Computed values

Compound  Space group  Theory  Remark  Result
ordered Cd0.2Zn0.8S  R3m  Stillinger-Weber (force field)  -  elastic constant C44 25.03 GPa; Poisson's ratio (Hill average) 0.336; longitudinal speed of sound in a polycrystal 5.262 km/s; transverse speed of sound in a polycrystal 2.616 km/s; elastic Debye temperature 318.1 K
Zr2Cu3In2  R-3m  SevenNet-l3i5 (machine-learned potential)  -  elastic constant C44 10.93 GPa; Poisson's ratio (Hill average) 0.425; longitudinal speed of sound in a polycrystal 3.750 km/s; transverse speed of sound in a polycrystal 1.355 km/s; elastic Debye temperature 171.3 K
KAg2PSe4  I-42m  SevenNet-l3i5 (machine-learned potential)  -  elastic constant C44 9.00 GPa; Poisson's ratio (Hill average) 0.366; longitudinal speed of sound in a polycrystal 2.851 km/s; transverse speed of sound in a polycrystal 1.311 km/s; elastic Debye temperature 146.3 K
La2AuGe  Fm-3m  DFT (PBEsol)  -  elastic constant C44 14.54 GPa; Drude plasma energy (mean over directions) 3.592 eV; resistivity times mean free path, ρλ (mean over directions) 13.15 10⁻¹⁶ Ω m²; Poisson's ratio (Hill average) 0.409; longitudinal speed of sound in a polycrystal 3.140 km/s; transverse speed of sound in a polycrystal 1.230 km/s
SrAg2Te2  I4/mmm  PET-OMAD-S+D3(BJ) (machine-learned potential)  -  elastic constant C44 22.05 GPa; Poisson's ratio (Hill average) 0.311; longitudinal speed of sound in a polycrystal 3.619 km/s; transverse speed of sound in a polycrystal 1.893 km/s; elastic Debye temperature 215.5 K
Mn2RuAl3  P4/mmm  HSE06 hybrid DFT  doubtful  elastic constant C44 119.9 GPa; Poisson's ratio (Hill average) 0.198; longitudinal speed of sound in a polycrystal 6.437 km/s; transverse speed of sound in a polycrystal 3.950 km/s; elastic Debye temperature 532.0 K
TaVB4  P6/mmm  PET-OMAD-S (machine-learned potential)  -  elastic constant C44 219.3 GPa; Poisson's ratio (Hill average) 0.190; longitudinal speed of sound in a polycrystal 7.557 km/s; transverse speed of sound in a polycrystal 4.675 km/s; elastic Debye temperature 756.0 K
Cu3Te2  P-3m1  PET-OMAD-S (machine-learned potential)  -  elastic constant C44 29.61 GPa; Poisson's ratio (Hill average) 0.368; longitudinal speed of sound in a polycrystal 3.655 km/s; transverse speed of sound in a polycrystal 1.672 km/s; elastic Debye temperature 210.2 K
SrB2C2  P4/mbm  MACE-MPA-0 (machine-learned potential)  -  elastic constant C44 51.96 GPa; Poisson's ratio (Hill average) 0.255; longitudinal speed of sound in a polycrystal 8.065 km/s; transverse speed of sound in a polycrystal 4.625 km/s; elastic Debye temperature 675.1 K
Y3PdCu2  P4/mmm  PET-MAD-S 1.6 (machine-learned potential)  -  elastic constant C44 30.43 GPa; Poisson's ratio (Hill average) 0.311; longitudinal speed of sound in a polycrystal 4.227 km/s; transverse speed of sound in a polycrystal 2.212 km/s; elastic Debye temperature 267.0 K
Ga7P2As2Sb3  I-4m2  PET-MAD-S 1.6 (machine-learned potential)  -  elastic constant C44 48.67 GPa; Poisson's ratio (Hill average) 0.239; Vickers hardness (empirical estimate) 5.757 GPa; longitudinal speed of sound in a polycrystal 4.641 km/s; transverse speed of sound in a polycrystal 2.719 km/s; elastic Debye temperature 309.0 K
LaTlSe2  R-3m  SevenNet-l3i5 (machine-learned potential)  -  elastic constant C44 15.77 GPa; Poisson's ratio (Hill average) 0.301; longitudinal speed of sound in a polycrystal 2.969 km/s; transverse speed of sound in a polycrystal 1.583 km/s; elastic Debye temperature 164.6 K
Pt2AuCu5  I4/mmm  PET-OMAD-S (machine-learned potential)  -  elastic constant C44 85.00 GPa; Poisson's ratio (Hill average) 0.354; longitudinal speed of sound in a polycrystal 4.163 km/s; transverse speed of sound in a polycrystal 1.978 km/s; elastic Debye temperature 281.2 K
ZrGeTe  P4/nmm  PET-OMAD-S (machine-learned potential)  -  elastic constant C44 66.24 GPa; Poisson's ratio (Hill average) 0.247; longitudinal speed of sound in a polycrystal 4.726 km/s; transverse speed of sound in a polycrystal 2.739 km/s; elastic Debye temperature 327.6 K
NaMgSb  F-43m  WC  -  elastic constant C44 20.89 GPa; Poisson's ratio (Hill average) 0.245; longitudinal speed of sound in a polycrystal 4.323 km/s; transverse speed of sound in a polycrystal 2.512 km/s; elastic Debye temperature 273.9 K
Ga4PN2Sb  P-4m2  MACE-MPA-0 (machine-learned potential)  -  elastic constant C44 25.55 GPa; Poisson's ratio (Hill average) 0.352; longitudinal speed of sound in a polycrystal 4.258 km/s; transverse speed of sound in a polycrystal 2.037 km/s; elastic Debye temperature 262.2 K